Relaxed structures from a DFT study of SiMe3Cl adsorbed on α-cristobalite SiO2(101) with 4.9 OCH3 per nm²

They can include metastable forms and reference structures, such as a clean host or a free molecule. Learned potentials proposed many of the starting structures, and made any amorphous part.

A slab (C11ClH41O64Si33), relaxed in r2SCAN+rVV10 with the first 40 atoms held:
150
Lattice="12.8567 0 0 -2.0524 12.6918 0 0 0 31" pbc="T T F"
H 7.08 2.814 5
H 3.353 5.987 5
H -0.375 9.16 5
H 8.755 12.333 5
H 1.73 0.184 5.474
H 10.859 3.357 5.474
H 7.132 6.53 5.474
H 3.405 9.703 5.474
O 5.86 1.102 6.332
O 2.133 4.275 6.332
O 11.262 7.448 6.332
O 7.535 10.621 6.332
Si 6.589 2.542 6.355
Si 2.862 5.715 6.355
Si -0.866 8.888 6.355
Si 8.264 12.061 6.355
Si 2.254 0.294 6.843
O 9.267 0.518 6.773
Si 11.383 3.467 6.843
O 5.539 3.691 6.773
Si 7.656 6.64 6.843
O 1.812 6.864 6.773
Si 3.929 9.813 6.843
O 10.941 10.037 6.773
O 0 2.816 6.898
O 9.129 5.989 6.898
O 5.402 9.162 6.898
O 1.675 12.335 6.898
Si 5.232 0.017 7.345
O 2.383 1.84 7.29
Si 1.505 3.19 7.345
O 11.512 5.013 7.29
Si 10.634 6.363 7.345
O 7.785 8.186 7.29
Si 6.907 9.536 7.345
O 4.058 11.358 7.29
O 7.806 2.577 7.414
O 4.078 5.75 7.414
O 0.351 8.923 7.414
O 9.48 12.096 7.414
Si 9.106 1.719 7.848
Si 5.376 4.891 7.843
Si 1.648 8.066 7.839
Si 10.778 11.237 7.841
O 10.407 2.675 7.864
O 6.679 5.847 7.866
O 2.954 9.018 7.866
O -0.776 12.193 7.864
O 5.265 0.658 8.829
O 1.535 3.825 8.831
O 10.655 6.974 8.844
O 6.949 10.172 8.831
O 8.924 1.13 9.339
O 5.176 4.283 9.324
O 1.433 7.469 9.32
O 10.583 10.62 9.317
Si 4.697 0.402 10.317
O 0.175 2.171 10.323
Si 0.961 3.581 10.319
Si 10.104 6.733 10.342
O 5.64 8.486 10.32
Si 6.39 9.918 10.321
O 1.869 11.677 10.303
O 9.344 5.309 10.389
O 3.677 1.58 10.729
O -0.043 4.776 10.72
O 9.085 7.919 10.742
O 5.354 11.085 10.72
Si 9.524 1.295 10.834
Si 5.774 4.461 10.812
Si 2.061 7.645 10.795
Si -1.649 10.809 10.795
O 10.991 0.631 10.943
O 7.24 3.801 10.932
O 3.523 6.963 10.861
O -0.186 10.133 10.892
O 9.656 2.851 11.249
O 5.916 6.022 11.205
O 2.226 9.202 11.194
O -1.498 12.374 11.156
Si 12.516 1.017 11.326
Si 5.027 7.368 11.297
Si 1.325 10.54 11.307
O 5.908 0.424 11.385
O 2.171 3.607 11.389
Si 8.75 4.179 11.383
O 11.318 6.789 11.41
O 7.596 9.952 11.396
O 8.523 0.525 11.841
Si 3.473 2.762 11.819
O 4.781 3.722 11.848
Si -0.225 5.949 11.824
O 1.083 6.91 11.844
Si 8.91 9.119 11.82
O 10.217 10.074 11.836
Si 5.158 12.266 11.814
O -0.185 1.564 12.841
O 5.068 7.971 12.802
O 1.415 11.132 12.812
O 8.81 4.667 12.924
O 3.204 2.213 13.313
O -0.45 5.398 13.323
O 8.669 8.573 13.322
O 4.882 11.705 13.301
H 7.589 6.298 13.362
H 6.841 4.697 13.598
C 7.771 5.27 13.681
H 1.136 0.244 13.756
H 4.346 0.53 13.752
H 0.67 3.728 13.841
H 10.015 7.06 13.823
H 3.392 7.271 13.817
H 6.044 10.049 13.783
C 0.174 0.726 13.941
H 1.56 5.267 13.88
C 4.483 7.292 13.906
H 2.708 9.965 13.937
H 5.162 2.085 14.026
H 4.849 6.262 13.981
H 0.993 9.475 14.01
C 1.677 10.327 13.957
H 6.834 11.625 14.043
C 4.206 1.558 14.092
H 8.156 1.581 14.065
C 0.596 4.79 14.081
C 9.716 8.06 14.146
H 10.59 8.716 14.118
C 5.888 11.081 14.102
H 10.21 12.662 14.123
H 10.975 2.757 14.35
H 8.083 5.274 14.728
H 0.253 1.359 14.825
H 4.756 7.832 14.813
H 1.536 10.95 14.841
H 7.326 2.821 15.01
H 3.871 1.559 15.129
C 7.883 1.883 15.078
H 10.322 4.181 15.134
H 0.353 4.91 15.137
H 5.546 11.098 15.137
H 9.338 8.014 15.167
C 10.682 3.166 15.319
H 7.218 1.122 15.49
H 11.572 3.228 15.948
Si 9.384 2.132 16.142
Cl 10.226 0.247 16.495
H 8.478 3.812 17.701
C 8.915 2.816 17.809
H 8.182 2.178 18.305
H 9.786 2.9 18.461

A slab (C11ClH41O64Si33), relaxed in r2SCAN+rVV10 with the first 40 atoms held:
150
Lattice="12.8567 0 0 -2.0524 12.6918 0 0 0 31" pbc="T T F"
H 7.08 2.814 5
H 3.353 5.987 5
H -0.375 9.16 5
H 8.755 12.333 5
H 1.73 0.184 5.474
H 10.859 3.357 5.474
H 7.132 6.53 5.474
H 3.405 9.703 5.474
O 5.86 1.102 6.332
O 2.133 4.275 6.332
O 11.262 7.448 6.332
O 7.535 10.621 6.332
Si 6.589 2.542 6.355
Si 2.862 5.715 6.355
Si -0.866 8.888 6.355
Si 8.264 12.061 6.355
Si 2.254 0.294 6.843
O 9.267 0.518 6.773
Si 11.383 3.467 6.843
O 5.539 3.691 6.773
Si 7.656 6.64 6.843
O 1.812 6.864 6.773
Si 3.929 9.813 6.843
O 10.941 10.037 6.773
O 0 2.816 6.898
O 9.129 5.989 6.898
O 5.402 9.162 6.898
O 1.675 12.335 6.898
Si 5.232 0.017 7.345
O 2.383 1.84 7.29
Si 1.505 3.19 7.345
O 11.512 5.013 7.29
Si 10.634 6.363 7.345
O 7.785 8.186 7.29
Si 6.907 9.536 7.345
O 4.058 11.358 7.29
O 7.806 2.577 7.414
O 4.078 5.75 7.414
O 0.351 8.923 7.414
O 9.48 12.096 7.414
Si 9.101 1.717 7.839
Si 5.379 4.892 7.843
Si 1.65 8.064 7.84
Si 10.78 11.238 7.848
O 10.407 2.669 7.867
O 6.679 5.851 7.864
O 2.951 9.021 7.865
O -0.775 12.195 7.865
O 5.255 0.645 8.838
O 1.536 3.819 8.836
O 10.667 6.997 8.831
O 6.94 10.178 8.827
O 8.866 1.101 9.309
O 5.207 4.284 9.326
O 1.456 7.442 9.315
O 10.6 10.649 9.34
Si 4.713 0.412 10.341
O 0.241 2.134 10.344
Si 0.992 3.565 10.334
O 9.347 5.322 10.335
Si 10.113 6.743 10.325
O 5.597 8.524 10.325
Si 6.381 9.935 10.319
O 1.884 11.689 10.368
O 9.086 7.915 10.736
O 5.366 11.117 10.729
O 10.976 0.581 10.804
Si 9.517 1.273 10.774
O 3.693 1.592 10.755
Si 5.827 4.481 10.807
O -0.039 4.733 10.752
Si 2.092 7.622 10.788
Si -1.652 10.809 10.833
O 7.285 3.801 10.928
O 3.557 6.951 10.876
O -0.179 10.159 10.931
O 9.701 2.831 11.147
O 5.989 6.048 11.167
O 2.24 9.186 11.157
Si 12.455 1.01 11.3
Si 8.81 4.168 11.328
Si 5.064 7.364 11.307
Si 1.348 10.52 11.339
O -1.539 12.368 11.261
O 5.935 0.46 11.398
O 2.204 3.608 11.399
O 11.337 6.787 11.381
O 7.601 9.965 11.376
O 8.552 0.551 11.848
Si 3.535 2.792 11.833
O 4.81 3.78 11.842
Si -0.215 5.946 11.814
O 1.105 6.886 11.831
Si 8.893 9.106 11.818
Si 5.18 12.296 11.825
O 10.216 10.042 11.852
O 12.405 1.635 12.796
O 5.139 7.915 12.829
O 8.946 4.682 12.858
O 1.474 11.027 12.87
H 2.134 0.661 13.011
O -0.475 5.432 13.324
O 8.595 8.562 13.308
O 4.921 11.739 13.318
O 3.428 2.272 13.356
H 10.769 0.719 13.712
H 10.627 3.786 13.688
H 9.697 6.848 13.726
H 5.997 9.997 13.682
C 2.584 1.228 13.826
H 6.622 2.372 13.787
H 0.571 3.691 13.754
H 6.436 6.651 13.848
C 11.829 0.926 13.89
C 9.56 3.897 13.885
C 5.439 7.084 13.948
H 2.857 9.859 13.884
H 9.096 2.913 13.961
H 1.483 5.199 14.007
H 4.704 6.28 14.049
H 1.174 9.278 13.973
C 1.811 10.168 13.956
H 6.881 11.512 14.002
C 0.5 4.728 14.09
C 9.56 7.865 14.096
H 10.523 8.384 14.085
C 5.909 11.016 14.059
H 10.301 12.673 14.065
H 3.187 0.541 14.419
H 1.791 1.655 14.444
H 5.312 3.151 14.648
C 6.372 2.894 14.714
H 11.914 1.551 14.779
H 6.949 3.819 14.753
H 9.424 4.425 14.829
H 5.408 7.71 14.84
H 1.665 10.727 14.88
H 0.181 4.751 15.132
H 9.187 7.832 15.12
H 5.59 11.001 15.102
H 3.609 12.499 15.193
C 5.586 0.302 16.163
Cl 8.648 1.171 16.194
Si 6.653 1.822 16.198
H 4.542 0.583 16.329
H 3.819 12.287 16.944
C 6.429 2.775 17.782
H 7.11 3.627 17.825
H 5.407 3.156 17.853
H 6.618 2.146 18.654

A slab (C11ClH41O64Si33), relaxed in r2SCAN+rVV10 with the first 40 atoms held:
150
Lattice="12.8567 0 0 -2.0524 12.6918 0 0 0 31" pbc="T T F"
H 7.08 2.814 5
H 3.353 5.987 5
H -0.375 9.16 5
H 8.755 12.333 5
H 1.73 0.184 5.474
H 10.859 3.357 5.474
H 7.132 6.53 5.474
H 3.405 9.703 5.474
O 5.86 1.102 6.332
O 2.133 4.275 6.332
O 11.262 7.448 6.332
O 7.535 10.621 6.332
Si 6.589 2.542 6.355
Si 2.862 5.715 6.355
Si -0.866 8.888 6.355
Si 8.264 12.061 6.355
Si 2.254 0.294 6.843
O 9.267 0.518 6.773
Si 11.383 3.467 6.843
O 5.539 3.691 6.773
Si 7.656 6.64 6.843
O 1.812 6.864 6.773
Si 3.929 9.813 6.843
O 10.941 10.037 6.773
O 0 2.816 6.898
O 9.129 5.989 6.898
O 5.402 9.162 6.898
O 1.675 12.335 6.898
Si 5.232 0.017 7.345
O 2.383 1.84 7.29
Si 1.505 3.19 7.345
O 11.512 5.013 7.29
Si 10.634 6.363 7.345
O 7.785 8.186 7.29
Si 6.907 9.536 7.345
O 4.058 11.358 7.29
O 7.806 2.577 7.414
O 4.078 5.75 7.414
O 0.351 8.923 7.414
O 9.48 12.096 7.414
Si 9.107 1.718 7.843
Si 5.377 4.891 7.841
Si 1.651 8.064 7.847
Si 10.774 11.236 7.838
O 10.406 2.678 7.864
O 6.678 5.848 7.865
O 2.952 9.022 7.865
O -0.775 12.188 7.867
O 5.267 0.645 8.836
O 1.537 3.829 8.829
O 10.664 7.003 8.829
O 6.933 10.167 8.835
O 8.935 1.108 9.324
O 5.182 4.272 9.317
O 1.471 7.475 9.34
O 10.538 10.622 9.31
Si 4.72 0.389 10.333
O 0.215 2.149 10.319
Si 0.982 3.571 10.322
O 9.326 5.35 10.335
Si 10.11 6.76 10.324
Si 6.389 9.93 10.337
O 1.911 11.652 10.335
O 5.622 8.51 10.36
O -0.044 4.741 10.739
O 9.097 7.943 10.739
O 5.363 11.105 10.75
Si 9.551 1.305 10.807
O 3.69 1.558 10.75
Si 5.816 4.448 10.792
Si 2.077 7.636 10.831
O -0.207 10.1 10.801
Si -1.665 10.794 10.773
O 11.011 0.628 10.929
O 7.282 3.777 10.874
O 3.552 6.99 10.93
O -1.482 12.353 11.147
O 9.712 2.871 11.167
O 5.965 6.01 11.168
Si 12.538 1.001 11.319
Si 8.788 4.187 11.312
Si 5.079 7.35 11.338
O 2.187 9.195 11.258
Si 1.274 10.529 11.292
O 5.927 0.422 11.405
O 2.205 3.609 11.378
O 11.333 6.793 11.378
O 7.614 9.985 11.391
O 8.535 0.598 11.836
Si 3.51 2.768 11.814
O 4.829 3.708 11.832
Si -0.234 5.933 11.821
Si 8.907 9.129 11.825
Si 5.209 12.301 11.835
O 1.091 6.867 11.852
O 10.23 10.073 11.852
O -0.171 1.528 12.843
O 8.858 4.731 12.835
O 1.222 11.155 12.79
O 5.207 7.876 12.862
H 3.787 10.185 13.02
O 3.241 2.253 13.321
O -0.53 5.394 13.313
O 8.643 8.585 13.323
O 5.114 11.771 13.354
H 1.471 0.583 13.695
H 0.608 3.701 13.725
H 9.605 6.781 13.698
H -0.349 10.133 13.701
H 4.306 0.53 13.768
C 4.232 10.762 13.832
H 8.181 12.151 13.793
C 0.407 0.735 13.881
H 10.14 3.456 13.862
H 6.521 6.629 13.877
C 0.691 10.421 13.887
H 5.192 2.052 14.036
H 8.405 3.084 14.038
C 9.141 3.889 13.953
H 4.798 6.193 14.03
C 5.507 7.025 13.966
H 10.601 8.228 13.968
H 10.71 12.46 13.957
C 4.215 1.565 14.103
C 0.44 4.709 14.107
H 1.389 5.252 14.121
C 9.593 7.811 14.057
H 1.281 9.519 14.078
H 3.437 11.226 14.42
H 4.802 10.079 14.458
H 8.992 0.197 14.785
H 10.649 0.822 14.845
H 0.279 1.275 14.819
H 0.723 11.062 14.769
C 7.993 12.608 14.77
H 9.099 4.507 14.85
H 5.435 7.623 14.874
H 3.88 1.584 15.14
H 0.049 4.65 15.123
H 9.294 7.833 15.106
H 7.206 9.486 15.146
H 10.353 10.349 15.137
C 7.173 9.979 16.122
C 10.127 10.803 16.106
Si 8.363 11.406 16.133
H 6.156 10.332 16.303
H 10.829 11.62 16.276
H 7.42 9.248 16.895
H 10.291 10.051 16.881
Cl 8.111 12.416 17.942

A slab (C11ClH41O64Si33), relaxed in r2SCAN+rVV10 with the first 40 atoms held:
150
Lattice="12.8567 0 0 -2.0524 12.6918 0 0 0 31" pbc="T T F"
H 7.08 2.814 5
H 3.353 5.987 5
H -0.375 9.16 5
H 8.755 12.333 5
H 1.73 0.184 5.474
H 10.859 3.357 5.474
H 7.132 6.53 5.474
H 3.405 9.703 5.474
O 5.86 1.102 6.332
O 2.133 4.275 6.332
O 11.262 7.448 6.332
O 7.535 10.621 6.332
Si 6.589 2.542 6.355
Si 2.862 5.715 6.355
Si -0.866 8.888 6.355
Si 8.264 12.061 6.355
Si 2.254 0.294 6.843
O 9.267 0.518 6.773
Si 11.383 3.467 6.843
O 5.539 3.691 6.773
Si 7.656 6.64 6.843
O 1.812 6.864 6.773
Si 3.929 9.813 6.843
O 10.941 10.037 6.773
O 0 2.816 6.898
O 9.129 5.989 6.898
O 5.402 9.162 6.898
O 1.675 12.335 6.898
Si 5.232 0.017 7.345
O 2.383 1.84 7.29
Si 1.505 3.19 7.345
O 11.512 5.013 7.29
Si 10.634 6.363 7.345
O 7.785 8.186 7.29
Si 6.907 9.536 7.345
O 4.058 11.358 7.29
O 7.806 2.577 7.414
O 4.078 5.75 7.414
O 0.351 8.923 7.414
O 9.48 12.096 7.414
Si 9.105 1.719 7.842
Si 5.378 4.891 7.841
Si 1.651 8.065 7.848
Si 10.775 11.236 7.84
O 10.408 2.675 7.865
O 6.678 5.849 7.865
O 2.952 9.022 7.865
O -0.775 12.188 7.867
O 5.269 0.643 8.838
O 1.53 3.818 8.835
O 10.665 7.009 8.826
O 6.936 10.171 8.831
O 8.915 1.121 9.327
O 5.19 4.269 9.317
O 1.471 7.476 9.34
O 10.544 10.625 9.314
Si 4.719 0.386 10.332
O 0.222 2.132 10.342
Si 0.98 3.558 10.331
O 9.339 5.327 10.302
Si 10.104 6.749 10.316
O 5.603 8.504 10.33
Si 6.38 9.92 10.325
O 1.907 11.65 10.332
O 3.694 1.56 10.747
O 9.078 7.919 10.737
O 5.354 11.098 10.73
Si 9.54 1.303 10.806
Si 5.821 4.45 10.793
O -0.047 4.727 10.752
Si 2.071 7.635 10.834
O -0.211 10.103 10.824
Si -1.675 10.785 10.786
O 10.998 0.621 10.898
O 7.287 3.788 10.895
O 3.545 6.989 10.941
O 9.701 2.862 11.198
O 5.963 6.015 11.161
O -1.503 12.339 11.184
Si 12.515 0.989 11.332
Si 8.798 4.196 11.32
Si 5.076 7.352 11.329
O 2.185 9.194 11.263
Si 1.275 10.532 11.298
O 5.924 0.413 11.409
O 2.205 3.602 11.385
O 11.326 6.787 11.372
O 7.596 9.963 11.385
O 8.535 0.58 11.84
Si 3.515 2.767 11.814
O 4.83 3.712 11.832
Si -0.242 5.929 11.822
Si 8.889 9.107 11.824
O 10.216 10.045 11.848
Si 5.206 12.284 11.823
O 1.081 6.865 11.85
O 8.89 4.798 12.816
O 5.223 7.894 12.845
O 1.248 11.164 12.794
O 12.592 1.518 12.857
H 3.858 10.089 13.109
O 3.258 2.245 13.322
O -0.549 5.405 13.318
O 8.606 8.562 13.316
O 5.124 11.739 13.336
H 0.484 3.641 13.706
H 6.542 6.531 13.703
H 9.902 6.971 13.678
H -0.323 10.144 13.709
H 4.391 0.58 13.821
H 9.756 3.143 13.755
C 0.714 10.44 13.897
C 4.258 10.754 13.875
H -1.968 12.407 13.854
H 8.18 12.606 13.918
C 0.291 0.784 13.951
H 1.369 0.944 13.987
H 5.224 2.141 14.014
C 9.275 4.095 13.994
C 5.646 7.105 13.951
C 4.266 1.625 14.117
C 0.376 4.651 14.102
H 1.356 5.137 14.125
C 9.586 7.916 14.123
H 1.306 9.542 14.101
H 4.851 6.423 14.265
H 10.461 8.559 14.26
H 3.429 11.238 14.397
H 9.989 4.708 14.543
H 7.355 11.179 14.528
H 7.691 1.559 14.645
H 8.397 3.913 14.617
H 4.829 10.15 14.583
H 5.882 7.784 14.771
H 0.74 11.093 14.771
C 7.995 12.016 14.817
H -0.174 1.153 14.865
H -0.022 4.595 15.115
H 9.134 7.721 15.096
H 3.946 1.673 15.158
H 8.947 11.615 15.172
H 6.838 0.355 15.599
C 7.622 1.113 15.638
Si 9.239 0.344 16.139
H 7.328 1.885 16.353
Cl 10.529 1.942 16.573
H 6.323 11.22 17.558
C 6.991 12.071 17.719
H 7.95 11.685 18.069
H 6.566 12.69 18.511

A slab (C8H32O64Si32), relaxed in r2SCAN+rVV10 with the first 40 atoms held:
136
Lattice="12.8567 0 0 -2.0524 12.6918 0 0 0 27" pbc="T T F"
H 7.08 2.814 5
H 3.353 5.987 5
H -0.375 9.16 5
H 8.755 12.333 5
H 1.73 0.184 5.474
H 10.859 3.357 5.474
H 7.132 6.53 5.474
H 3.405 9.703 5.474
O 5.86 1.102 6.332
O 2.133 4.275 6.332
O 11.262 7.448 6.332
O 7.535 10.621 6.332
Si 6.589 2.542 6.355
Si 2.862 5.715 6.355
Si -0.866 8.888 6.355
Si 8.264 12.061 6.355
Si 2.254 0.294 6.843
O 9.267 0.518 6.773
Si 11.383 3.467 6.843
O 5.539 3.691 6.773
Si 7.656 6.64 6.843
O 1.812 6.864 6.773
Si 3.929 9.813 6.843
O 10.941 10.037 6.773
O 0 2.816 6.898
O 9.129 5.989 6.898
O 5.402 9.162 6.898
O 1.675 12.335 6.898
Si 5.232 0.017 7.345
O 2.383 1.84 7.29
Si 1.505 3.19 7.345
O 11.512 5.013 7.29
Si 10.634 6.363 7.345
O 7.785 8.186 7.29
Si 6.907 9.536 7.345
O 4.058 11.358 7.29
O 7.806 2.577 7.414
O 4.078 5.75 7.414
O 0.351 8.923 7.414
O 9.48 12.096 7.414
Si 9.104 1.718 7.844
Si 5.377 4.891 7.844
Si 1.65 8.064 7.844
Si 10.779 11.237 7.844
O 10.407 2.674 7.865
O 6.679 5.848 7.865
O 2.952 9.02 7.865
O -0.775 12.193 7.865
O 5.26 0.654 8.83
O 1.532 3.826 8.831
O 10.662 7 8.83
O 6.934 10.173 8.83
O 8.91 1.116 9.328
O 5.182 4.29 9.328
O 1.455 7.461 9.327
O 10.585 10.634 9.327
Si 4.69 0.405 10.319
O 0.189 2.159 10.319
Si 0.963 3.578 10.319
O 9.32 5.332 10.318
Si 10.092 6.751 10.319
O 5.591 8.505 10.318
Si 6.365 9.924 10.319
O 1.864 11.678 10.318
O 3.67 1.585 10.724
O -0.057 4.759 10.725
O 9.072 7.931 10.725
O 5.344 11.104 10.725
Si 9.518 1.291 10.815
Si 5.79 4.465 10.815
Si 2.064 7.637 10.814
Si -1.663 10.81 10.814
O 10.983 0.624 10.92
O 7.256 3.797 10.917
O 3.529 6.969 10.917
O -0.198 10.142 10.918
O 9.665 2.853 11.205
O 5.938 6.026 11.205
O 2.212 9.199 11.201
O -1.516 12.372 11.202
Si 12.5 1.022 11.323
Si 8.773 4.195 11.322
Si 5.045 7.368 11.322
Si 1.319 10.54 11.322
O 5.902 0.443 11.387
O 2.175 3.616 11.387
O 11.305 6.789 11.386
O 7.577 9.962 11.386
O 8.52 0.548 11.845
Si 3.48 2.771 11.814
O 4.793 3.721 11.844
Si -0.248 5.944 11.814
O 1.066 6.895 11.844
Si 8.882 9.117 11.814
O 10.195 10.067 11.844
Si 5.154 12.289 11.814
O -0.247 1.608 12.83
O 8.88 4.785 12.828
O 5.151 7.958 12.828
O 1.429 11.127 12.828
O 3.204 2.221 13.308
O -0.524 5.396 13.308
O 8.605 8.569 13.308
O 4.877 11.741 13.308
H 4.383 0.557 13.723
H 0.657 3.732 13.72
H 9.791 6.909 13.72
H 6.066 10.082 13.717
H 0.993 0.295 13.857
H 10.094 3.463 13.874
H 6.385 6.648 13.866
H 2.655 9.806 13.861
C 0.032 0.803 13.97
C 9.136 3.979 13.973
C 5.423 7.156 13.972
C 1.697 10.319 13.97
H 12.102 0.059 14.129
C 4.197 1.565 14.096
H 5.135 2.128 14.091
H 8.34 3.242 14.121
C 0.466 4.738 14.097
H 1.403 5.303 14.099
H 4.635 6.413 14.128
C 9.596 7.913 14.098
H 10.531 8.482 14.103
H 0.905 9.58 14.124
C 5.867 11.085 14.099
H 6.8 11.656 14.109
H 0.078 1.463 14.837
H 9.174 4.639 14.839
H 5.463 7.818 14.837
H 1.742 10.978 14.837
H 3.821 1.511 15.118
H 0.086 4.678 15.117
H 9.215 7.85 15.117
H 5.482 11.017 15.116
